Relaxed structures from a DFT study of the etch step (*O)3Si(OSi(CH3)3) + H2O(g) → (*O)2Si(OH)(OSi(CH3)3) + *OH (H2O breaking the Si-O back bond) on amorphous SiO2 with 2.1 OSiMe3 and 2.1 OH per nm²

They can include metastable forms, forms that only their symmetry keeps from distorting, and reference structures, such as a clean host or a free molecule. Many lattices were held, and may come from another functional. Learned potentials proposed many of the starting structures, and made any amorphous part.

A slab (9 C, 38 H, 61 O and 32 Si atoms), relaxed in r2SCAN+rVV10 with the first 34 atoms held:
140
Lattice="12.0481 0 0 -0.1842 12.0409 0 0 0 30" pbc="T T F"
H 6.495 8.504 6
H 1.397 2.37 6.221
H 5.891 4.253 6.189
H 11.44 11.547 6.235
O 0.269 11.591 6.618
O 0.771 2.226 6.933
O 8.161 3.645 7.092
H 10.633 4.226 7.212
Si 6.606 3.958 7.436
Si 6.571 8.685 7.449
Si 0.771 0.764 7.654
O 7.192 10.182 7.744
H 2.94 4.14 7.884
Si 9.444 3.98 8.027
O 5.941 2.668 8.148
O 7.549 7.546 8.092
O 5.076 8.57 8.086
O 2.237 0.405 8.21
O 6.488 5.182 8.481
O 9.145 0.083 8.704
O 11.695 0.874 8.784
O 9.067 5.368 8.81
O 3.884 10.753 8.875
O 9.703 2.679 8.951
Si 7.654 6.183 8.968
Si 7.948 10.878 9.001
Si 3.326 0.06 9.346
Si 10.2 1.178 9.301
Si 4.285 9.267 9.312
O 8.806 9.659 9.647
O 2.968 8.441 9.835
O 6.863 11.426 10.101
O 5.329 9.28 10.562
O 2.308 11.819 10.685
Si 2.988 4.282 9.335
O 2.889 5.869 9.516
O 4.457 1.174 9.654
Si 5.344 2.524 9.657
O 4.385 3.774 9.975
O 1.818 3.502 10.14
O 7.369 6.421 10.547
Si 2.89 7.031 10.607
O 6.502 2.598 10.795
O 10.276 1.053 10.905
Si 9.194 9.504 11.213
O 11.696 3.172 11.429
O 1.528 6.973 11.443
O 4.253 6.975 11.501
O 10.64 10.112 11.502
Si 1.245 3.269 11.641
O 8.987 3.166 11.736
O 9.086 7.971 11.698
Si 7.068 11.466 11.712
Si 10.397 2.35 11.882
Si 5.029 8.357 11.892
Si 7.567 2.418 11.995
Si 7.744 7.078 11.969
Si 1.989 0.257 12.147
O 7.899 0.839 12.105
O 8.125 10.322 12.107
O 1.926 1.898 12.248
O 11.321 5.905 12.414
O 0.313 11.782 12.439
H 10.741 6.676 12.455
O 6.476 7.966 12.495
O 1.52 4.585 12.582
Si 0.859 6.092 12.633
O 5.807 11.27 12.712
O 3.996 9.142 12.848
Si 11.316 10.646 12.872
O 8.15 6.072 13.159
O 2.743 11.531 13.233
O 10.649 1.895 13.397
O 7.053 2.79 13.49
O -0.057 9.319 13.485
Si 3.309 10.157 13.908
O 10.25 11.338 13.904
O 1.182 6.963 13.971
Si 5.869 11.235 14.363
Si 10.251 0.807 14.519
Si 0.843 8.458 14.525
Si 8.45 6.393 14.738
O 2.196 9.332 14.738
H 7.962 10.424 14.673
Si 7.282 1.882 14.836
O 6.164 0.713 14.898
O 8.705 1.108 14.911
O 9.793 7.318 14.854
O 7.041 10.242 14.899
O 4.485 10.623 14.916
H 0.937 3.436 14.95
H 11.33 4.047 15.121
H 4.115 2.883 15.205
H 4.616 4.582 15.24
H 7.011 8.067 15.203
O 7.178 7.138 15.421
O 8.783 5.035 15.555
C 0.155 3.685 15.674
H 8.107 4.356 15.733
O 11.196 0.982 15.795
C 4.361 3.722 15.867
O 0.01 8.296 15.889
O 7.097 2.887 16.084
Si 10.532 7.836 16.23
H 0.522 4.515 16.288
H 3.453 3.976 16.424
Si 11.781 2.225 16.745
H 2.022 1.297 16.849
O 9.745 9.116 16.805
Si 5.75 3.29 17.026
H 10.109 5.815 17.017
O 10.571 6.616 17.305
H 7.46 11.237 17.303
H 6.511 5.614 17.412
H 5.056 0.957 17.45
H 9.519 2.921 17.469
H 9.057 11.975 17.497
C 1.251 1.555 17.582
C 10.461 2.683 17.974
C 6.296 4.743 18.039
H 7.023 8.267 17.973
C 8.335 11.294 17.957
C 5.325 1.817 18.07
H 1.027 0.655 18.162
Si 9.079 9.613 18.245
H 1.677 2.296 18.266
H 10.765 3.563 18.551
H 7.198 4.505 18.611
H 6.165 1.525 18.707
H 10.263 1.872 18.682
H 4.472 2.037 18.719
H 5.519 5.035 18.752
C 7.777 8.389 18.757
H 8.22 7.406 18.946
H 8.017 11.736 18.907
H 11.186 10.467 19.229
C 10.442 9.716 19.51
H 10.956 8.756 19.612
H 7.267 8.711 19.67
H 10.047 9.988 20.493

A slab (9 C, 38 H, 61 O and 32 Si atoms), relaxed in r2SCAN+rVV10 with the first 34 atoms held:
140
Lattice="12.0481 0 0 -0.1842 12.0409 0 0 0 30" pbc="T T F"
H 6.495 8.504 6
H 1.397 2.37 6.221
H 5.891 4.253 6.189
H 11.44 11.547 6.235
O 0.269 11.591 6.618
O 0.771 2.226 6.933
O 8.161 3.645 7.092
H 10.633 4.226 7.212
Si 6.606 3.958 7.436
Si 6.571 8.685 7.449
Si 0.771 0.764 7.654
O 7.192 10.182 7.744
H 2.94 4.14 7.884
Si 9.444 3.98 8.027
O 5.941 2.668 8.148
O 7.549 7.546 8.092
O 5.076 8.57 8.086
O 2.237 0.405 8.21
O 6.488 5.182 8.481
O 9.145 0.083 8.704
O 11.695 0.874 8.784
O 9.067 5.368 8.81
O 3.884 10.753 8.875
O 9.703 2.679 8.951
Si 7.654 6.183 8.968
Si 7.948 10.878 9.001
Si 3.326 0.06 9.346
Si 10.2 1.178 9.301
Si 4.285 9.267 9.312
O 8.806 9.659 9.647
O 2.968 8.441 9.835
O 6.863 11.426 10.101
O 5.329 9.28 10.562
O 2.308 11.819 10.685
Si 2.996 4.289 9.336
O 2.919 5.879 9.504
O 4.459 1.172 9.655
Si 5.349 2.521 9.659
O 4.386 3.769 9.979
O 1.816 3.541 10.155
O 7.368 6.423 10.546
Si 2.902 7.03 10.607
O 6.508 2.597 10.797
O 10.281 1.052 10.906
Si 9.201 9.5 11.206
O 11.698 3.17 11.436
O 1.542 6.95 11.444
O 4.26 6.979 11.507
O 10.657 10.1 11.465
Si 1.246 3.278 11.652
O 9.095 7.967 11.691
Si 7.075 11.462 11.714
O 8.996 3.159 11.752
Si 10.406 2.342 11.895
Si 5.035 8.361 11.895
Si 7.573 2.414 11.999
Si 7.749 7.082 11.966
Si 1.991 0.263 12.144
O 7.908 0.836 12.1
O 8.134 10.318 12.102
O 1.935 1.903 12.236
O 11.321 5.918 12.416
H 10.746 6.694 12.419
O 0.312 11.793 12.431
O 6.484 7.974 12.494
O 1.502 4.576 12.625
Si 0.859 6.094 12.642
O 5.821 11.275 12.725
Si 11.322 10.64 12.835
O 4.005 9.147 12.855
O 8.153 6.079 13.156
O 2.743 11.534 13.229
O 10.677 1.884 13.412
O -0.037 9.322 13.45
O 7.057 2.781 13.493
O 10.222 11.312 13.839
Si 3.314 10.165 13.908
O 1.18 6.972 13.978
Si 5.876 11.244 14.377
Si 10.255 0.764 14.499
Si 0.843 8.474 14.515
Si 8.46 6.414 14.731
O 2.198 9.343 14.738
H 7.962 10.412 14.7
Si 7.305 1.88 14.842
H 1.643 2.492 14.848
O 9.775 7.38 14.841
O 6.177 0.72 14.919
O 8.718 1.086 14.899
O 7.037 10.244 14.924
O 4.483 10.641 14.92
H 4.351 3.627 15
H 7.001 8.06 15.216
H 5.219 5.151 15.268
O 7.174 7.129 15.42
O 8.838 5.067 15.536
H 2.229 0.991 15.584
H 8.205 4.344 15.695
O 11.199 0.826 15.78
C 1.77 1.963 15.797
C 4.711 4.319 15.768
O -0.009 8.344 15.871
H 11.216 3.916 15.969
O 7.169 2.895 16.086
Si 10.501 7.923 16.214
H 3.833 4.735 16.275
H 2.482 2.537 16.398
Si 0.157 1.776 16.698
O 9.73 9.225 16.76
C 11.379 3.423 16.933
Si 5.862 3.497 16.974
H 10.167 5.887 17.037
H 4.683 1.327 17.154
O 10.498 6.746 17.334
H 7.633 11.506 17.275
H 10.401 3.305 17.414
H 9.453 0.057 17.597
H 11.982 4.093 17.554
H 6.958 5.612 17.618
H 6.895 8.549 17.806
C 5.085 2.061 17.858
C 8.47 11.457 17.979
H 0.613 11.916 18.128
C 6.59 4.731 18.15
Si 9.054 9.704 18.205
C 0.405 0.881 18.307
H 5.818 1.553 18.493
H 4.265 2.397 18.5
C 7.627 8.587 18.618
H 7.417 4.3 18.722
H 7.974 7.566 18.804
H 11.52 0.783 18.871
H 1.123 1.409 18.941
H 5.834 5.073 18.865
H 8.13 11.87 18.935
H 11.219 10.227 19.305
H 7.111 8.935 19.519
C 10.36 9.588 19.526
H 10.718 8.558 19.614
H 9.963 9.888 20.501

A slab (9 C, 38 H, 61 O and 32 Si atoms), relaxed in r2SCAN+rVV10 with the first 34 atoms held:
140
Lattice="12.0481 0 0 -0.1842 12.0409 0 0 0 30" pbc="T T F"
H 6.495 8.504 6
H 1.397 2.37 6.221
H 5.891 4.253 6.189
H 11.44 11.547 6.235
O 0.269 11.591 6.618
O 0.771 2.226 6.933
O 8.161 3.645 7.092
H 10.633 4.226 7.212
Si 6.606 3.958 7.436
Si 6.571 8.685 7.449
Si 0.771 0.764 7.654
O 7.192 10.182 7.744
H 2.94 4.14 7.884
Si 9.444 3.98 8.027
O 5.941 2.668 8.148
O 7.549 7.546 8.092
O 5.076 8.57 8.086
O 2.237 0.405 8.21
O 6.488 5.182 8.481
O 9.145 0.083 8.704
O 11.695 0.874 8.784
O 9.067 5.368 8.81
O 3.884 10.753 8.875
O 9.703 2.679 8.951
Si 7.654 6.183 8.968
Si 7.948 10.878 9.001
Si 3.326 0.06 9.346
Si 10.2 1.178 9.301
Si 4.285 9.267 9.312
O 8.806 9.659 9.647
O 2.968 8.441 9.835
O 6.863 11.426 10.101
O 5.329 9.28 10.562
O 2.308 11.819 10.685
Si 2.986 4.281 9.336
O 2.881 5.867 9.52
O 4.456 1.175 9.654
Si 5.344 2.525 9.657
O 4.384 3.776 9.974
O 1.818 3.496 10.138
O 7.367 6.422 10.545
Si 2.89 7.032 10.609
O 6.499 2.6 10.798
O 10.276 1.053 10.905
Si 9.194 9.503 11.213
O 11.696 3.172 11.431
O 1.532 6.979 11.451
O 4.255 6.974 11.498
O 10.64 10.11 11.501
Si 1.246 3.268 11.641
O 8.986 3.166 11.737
O 9.085 7.97 11.698
Si 7.068 11.465 11.713
Si 10.396 2.351 11.882
Si 5.029 8.356 11.892
Si 7.566 2.417 11.997
Si 7.743 7.077 11.967
Si 1.988 0.256 12.147
O 7.899 0.839 12.102
O 8.125 10.321 12.107
O 1.926 1.897 12.25
O 11.322 5.904 12.408
O 0.312 11.782 12.436
H 10.742 6.674 12.456
O 6.476 7.964 12.497
O 1.523 4.585 12.579
Si 0.859 6.092 12.634
O 5.809 11.271 12.716
O 3.996 9.14 12.849
Si 11.317 10.643 12.87
O 8.148 6.063 13.15
O 2.74 11.529 13.233
O 10.649 1.894 13.397
O 7.054 2.785 13.493
O -0.055 9.315 13.481
Si 3.307 10.155 13.908
O 10.253 11.334 13.903
O 1.176 6.958 13.977
Si 5.867 11.233 14.368
Si 10.254 0.804 14.517
Si 0.84 8.456 14.525
Si 8.457 6.375 14.728
O 2.194 9.328 14.738
H 7.957 10.415 14.689
Si 7.287 1.876 14.839
O 9.799 7.304 14.838
O 6.166 0.709 14.908
O 8.707 1.098 14.91
H 0.944 3.412 14.91
O 7.034 10.236 14.909
O 4.481 10.623 14.918
H 11.348 4.039 15.129
H 4.127 2.883 15.219
H 4.653 4.575 15.226
H 7.012 8.041 15.204
O 7.188 7.114 15.422
O 8.801 5.016 15.537
C 0.184 3.665 15.656
H 8.125 4.339 15.727
O 11.199 0.976 15.794
C 4.385 3.728 15.866
O 0 8.301 15.888
O 7.112 2.88 16.089
Si 10.521 7.836 16.217
H 0.578 4.49 16.261
H 3.481 4.005 16.419
Si 11.827 2.204 16.732
H 2.056 1.241 16.762
O 9.718 9.114 16.773
Si 5.769 3.295 17.03
H 10.112 5.816 17.015
O 10.554 6.626 17.304
H 7.547 11.33 17.272
H 6.555 5.612 17.405
H 5.037 0.974 17.476
C 1.312 1.509 17.519
H 9.593 2.913 17.525
H 9.167 11.988 17.538
H 6.912 8.412 17.908
C 10.55 2.675 18.003
C 6.321 4.749 18.037
C 8.401 11.329 17.956
H 1.089 0.608 18.1
C 5.346 1.828 18.086
H 1.772 2.237 18.195
Si 9.054 9.609 18.215
H 10.874 3.559 18.563
H 7.211 4.505 18.626
H 6.203 1.52 18.692
H 10.371 1.871 18.723
H 5.537 5.058 18.736
C 7.682 8.445 18.684
H 4.522 2.065 18.767
H 8.059 7.427 18.819
H 8.069 11.762 18.906
H 11.208 10.292 19.232
C 10.401 9.604 19.501
H 10.834 8.604 19.606
H 7.206 8.756 19.619
H 10.016 9.905 20.48

A slab (9 C, 38 H, 61 O and 32 Si atoms), relaxed in r2SCAN+rVV10 with the first 34 atoms held:
140
Lattice="12.0481 0 0 -0.1842 12.0409 0 0 0 30" pbc="T T F"
H 6.495 8.504 6
H 1.397 2.37 6.221
H 5.891 4.253 6.189
H 11.44 11.547 6.236
O 0.269 11.59 6.618
O 0.771 2.226 6.933
O 8.161 3.645 7.092
H 10.634 4.226 7.212
Si 6.606 3.958 7.436
Si 6.571 8.685 7.449
Si 0.771 0.764 7.654
O 7.192 10.182 7.744
H 2.94 4.14 7.884
Si 9.444 3.98 8.027
O 5.941 2.668 8.148
O 7.549 7.546 8.092
O 5.076 8.57 8.086
O 2.237 0.405 8.21
O 6.488 5.182 8.481
O 9.145 0.083 8.704
O 11.695 0.874 8.784
O 9.067 5.368 8.81
O 3.884 10.753 8.875
O 9.703 2.679 8.951
Si 7.654 6.183 8.968
Si 7.948 10.878 9
Si 3.326 0.06 9.346
Si 10.2 1.178 9.301
Si 4.285 9.267 9.312
O 8.806 9.659 9.647
O 2.968 8.441 9.835
O 6.863 11.426 10.101
O 5.329 9.28 10.562
O 2.308 11.819 10.685
Si 2.994 4.286 9.335
O 2.931 5.877 9.491
O 4.461 1.169 9.655
Si 5.346 2.522 9.656
O 4.382 3.765 9.981
O 1.814 3.539 10.155
O 7.379 6.424 10.551
Si 2.897 7.026 10.596
O 6.515 2.604 10.78
O 10.277 1.053 10.908
Si 9.201 9.505 11.21
O 11.7 3.166 11.442
O 1.519 6.935 11.402
O 4.247 6.978 11.509
O 10.654 10.103 11.483
Si 1.249 3.277 11.656
O 9.09 7.976 11.706
Si 7.069 11.468 11.709
O 8.997 3.161 11.754
Si 10.406 2.342 11.899
Si 5.026 8.359 11.895
Si 7.568 2.425 11.989
Si 7.747 7.082 11.977
Si 1.994 0.263 12.147
O 7.891 0.844 12.105
O 8.136 10.33 12.105
O 1.939 1.902 12.241
O 11.321 5.918 12.44
H 10.75 6.696 12.4
O 0.317 11.788 12.441
O 6.475 7.969 12.498
O 1.51 4.58 12.615
Si 0.865 6.093 12.627
O 5.806 11.261 12.7
O 3.991 9.145 12.849
Si 11.315 10.65 12.856
O 8.157 6.087 13.172
O 2.755 11.543 13.231
O 10.669 1.886 13.417
O 7.028 2.81 13.47
O -0.056 9.334 13.489
O 1.223 6.994 13.933
Si 3.317 10.17 13.908
O 10.214 11.333 13.854
Si 5.871 11.243 14.353
Si 10.212 0.79 14.507
Si 0.863 8.472 14.508
H 7.941 10.379 14.46
O 2.198 9.361 14.745
Si 7.246 1.894 14.811
H 4.219 3.231 14.812
Si 8.439 6.342 14.769
O 6.124 0.731 14.864
O 8.667 1.121 14.874
O 7.078 10.293 14.885
O 4.497 10.62 14.918
H 4.952 4.837 14.959
O 9.764 7.28 14.959
H 6.968 7.962 15.3
C 4.488 4.02 15.522
O 8.791 4.945 15.509
O 7.138 7.024 15.457
H 8.108 4.286 15.734
O 11.11 0.895 15.82
O 0.032 8.273 15.873
H 3.558 4.404 15.953
O 7.053 2.877 16.078
H 10.771 5.096 16.244
Si 10.824 7.289 16.215
O 11.416 5.791 16.437
Si 5.632 3.394 16.845
H 4.603 1.151 17.074
Si 10.983 0.873 17.478
H 6.606 5.58 17.471
O 10.099 7.875 17.528
H 9 11.192 17.545
H 8.514 0.789 17.616
H 1.303 0.214 17.733
H 11.989 3.142 17.693
H 10.22 3.197 17.691
H 0.061 10.839 17.705
C 4.915 1.944 17.759
C 9.335 0.153 17.961
C 6.174 4.73 18.008
C 11.089 2.638 18.058
C 0.159 11.863 18.082
H 4.039 2.256 18.337
H 5.64 1.519 18.461
H 5.322 5.104 18.585
H 6.918 4.353 18.716
H 9.255 0.069 19.05
H 0.449 6.477 18.975
H 9.645 5.262 19.09
H 0.678 8.224 19.132
H 11.082 2.706 19.15
Si 10.321 7.635 19.157
H 0.193 11.818 19.175
H 8.265 6.301 19.47
C 0.087 7.374 19.486
C 9.331 6.143 19.658
H 8.671 9.381 19.756
H 10.314 10.03 19.765
C 9.707 9.159 20.026
H 0.281 7.256 20.556
H 9.455 5.918 20.722
H 9.753 9.032 21.112
